Computed values

Q: What does r2SCAN+rVV10 give for the reaction Si-O + HBr → Si-Br + H-O of one molecule with one Si-O bond in Si22C22O33H66 supercell representing low-k OSG (SiCOH) with one terminal methyl per Si (single typical site: bond length 1.63 Å, Si under attack with 3 O and 1 C neighbors, departing O with 2 Si neighbors and a bond angle of 133°) (remark: the glass is a bond-switching model)?
A: The zero-point correction to the energy of the molecule beside the bond before it reacts (relative to the free gas and the empty glass) is 0.04 eV and the zero-point correction to the reaction energy (from the free gas and the empty glass) is 0.13 eV.

Task: estimate the r2SCAN+rVV10 result for the reaction B-O + HF → B-F + H-O of one molecule with one B-O bond in B/P co-doped amorphous silica (3 B and 2 P per 14 Si, Si28B6P4O75 supercell) (one site selected for a low-lying product, d(B–O) = 1.35 Å, ∠B–O–Si = 134°, attacked B with 3 O neighbors, leaving O with 1 B and 1 Si) (remark: the glass is a bond-switching model).
Answer: zero-point correction to the energy of the molecule beside the bond before it reacts (relative to the free gas and the empty glass) 0.07 eV